half-Heusler ZrNiGe in F-43m by r²SCAN -> mean Bader basin volume (Zr) 14.0 Å³, mean Bader basin volume (Ni) 15.4 Å³, mean Bader basin volume (Ge) 20.8 Å³
orthorhombic InAlN₂ in Pna2₁, orthorhombic by r²SCAN -> mean Bader basin volume (In) 14.5 Å³, mean Bader basin volume (Al) 3.9 Å³, mean Bader basin volume (N) 16.2 Å³
triclinic NbVAu in P1̄, triclinic by r²SCAN -> mean Bader basin volume (Nb) 16.4 Å³, mean Bader basin volume (V) 12.9 Å³, mean Bader basin volume (Au) 19.9 Å³
monoclinic Sn₄SI₆ in C2/m, monoclinic by r²SCAN+rVV10 -> mean Bader basin volume (Sn) 25.4 Å³, mean Bader basin volume (S) 25.8 Å³, mean Bader basin volume (I) 44.5 Å³
RbEuSiS4 in P212121 by r²SCAN+rVV10 -> mean Bader basin volume (Rb) 28.5 Å³, mean Bader basin volume (Eu) 17.9 Å³, mean Bader basin volume (Si) 5.4 Å³, mean Bader basin volume (S) 32.4 Å³
monoclinic Sc₄Sb₃ in C2/m, monoclinic by r²SCAN -> mean Bader basin volume (Sc) 13.6 Å³, mean Bader basin volume (Sb) 40.2 Å³
Y3Pt4Al2 in C2/m by r²SCAN -> mean Bader basin volume (Y) 15.5 Å³, mean Bader basin volume (Pt) 29.7 Å³, mean Bader basin volume (Al) 8.9 Å³
Ag2HgZnF6 in P21/c by r²SCAN -> mean Bader basin volume (Ag) 18.5 Å³, mean Bader basin volume (Hg) 17.3 Å³, mean Bader basin volume (Zn) 8.3 Å³, mean Bader basin volume (F) 12.7 Å³
orthorhombic Na₂CaMgSb₂ in Pmc2₁, orthorhombic by r²SCAN+rVV10 -> mean Bader basin volume (Na) 10.9 Å³, mean Bader basin volume (Ca) 15.7 Å³, mean Bader basin volume (Mg) 7.9 Å³, mean Bader basin volume (Sb) 60.0 Å³
tetragonal TiFe₂Pt in P4/mmm, tetragonal by r²SCAN -> mean Bader basin volume (Ti) 9.3 Å³, mean Bader basin volume (Fe) 12.3 Å³, mean Bader basin volume (Pt) 20.3 Å³
monoclinic Ni₁₃In₉ in C2/m, monoclinic by r²SCAN -> mean Bader basin volume (Ni) 13.1 Å³, mean Bader basin volume (In) 16.5 Å³
tetragonal Ti₅CoNi₄ in P4/mmm, tetragonal by r²SCAN -> mean Bader basin volume (Ti) 10.2 Å³, mean Bader basin volume (Co) 16.2 Å³, mean Bader basin volume (Ni) 16.8 Å³
orthorhombic LiCeGe₂ in Pnma, orthorhombic by r²SCAN -> mean Bader basin volume (Li) 3.6 Å³, mean Bader basin volume (Ce) 22.9 Å³, mean Bader basin volume (Ge) 28.7 Å³
Pd3PtB2 in Pm by r²SCAN -> mean Bader basin volume (Pd) 15.5 Å³, mean Bader basin volume (Pt) 17.9 Å³, mean Bader basin volume (B) 6.3 Å³
orthorhombic Sc₃ZnIn in Cmcm, orthorhombic by r²SCAN -> mean Bader basin volume (Sc) 15.1 Å³, mean Bader basin volume (Zn) 26.4 Å³, mean Bader basin volume (In) 33.8 Å³
rhombohedral Ba₂RuPdGa₆ in R3̄m, rhombohedral by r²SCAN -> mean Bader basin volume (Ba) 27.7 Å³, mean Bader basin volume (Ru) 22.2 Å³, mean Bader basin volume (Pd) 24.1 Å³, mean Bader basin volume (Ga) 20.3 Å³
orthorhombic Ag₆Au₅Zn in Immm, orthorhombic by r²SCAN -> mean Bader basin volume (Ag) 16.0 Å³, mean Bader basin volume (Au) 19.3 Å³, mean Bader basin volume (Zn) 12.8 Å³
hexagonal BaZnIn in P6̄m2, hexagonal by r²SCAN -> mean Bader basin volume (Ba) 29.5 Å³, mean Bader basin volume (Zn) 27.7 Å³, mean Bader basin volume (In) 36.6 Å³
tetragonal BaAl₂Si₂ in I4/mmm, tetragonal by r²SCAN -> mean Bader basin volume (Ba) 27.4 Å³, mean Bader basin volume (Al) 8.4 Å³, mean Bader basin volume (Si) 35.4 Å³
rhombohedral C₁₂H₁₈MoN₆O₃ in R3̄, rhombohedral by r²SCAN+rVV10 -> mean Bader basin volume (Mo) 9.8 Å³, mean Bader basin volume (C) 9.6 Å³, mean Bader basin volume (O) 17.2 Å³, mean Bader basin volume (N) 11.8 Å³, mean Bader basin volume (H) 5.7 Å³
TlAgMgF6 in P42nm by r²SCAN -> mean Bader basin volume (Tl) 15.4 Å³, mean Bader basin volume (Ag) 19.2 Å³, mean Bader basin volume (Mg) 4.6 Å³, mean Bader basin volume (F) 15.1 Å³
Pt3In8Ga in Pm-3m by r²SCAN -> mean Bader basin volume (Pt) 25.8 Å³, mean Bader basin volume (In) 21.1 Å³, mean Bader basin volume (Ga) 21.6 Å³
monoclinic K₂PuHfS₄ in P2/m, monoclinic by r²SCAN -> mean Bader basin volume (K) 20.7 Å³, mean Bader basin volume (Pu) 21.0 Å³, mean Bader basin volume (Hf) 13.4 Å³, mean Bader basin volume (S) 30.3 Å³
(NH4)2NaRh(NO2)6 in Fm-3 by r²SCAN -> mean Bader basin volume (Na) 9.6 Å³, mean Bader basin volume (Rh) 12.4 Å³, mean Bader basin volume (N) 8.7 Å³, mean Bader basin volume (H) 2.6 Å³, mean Bader basin volume (O) 14.8 Å³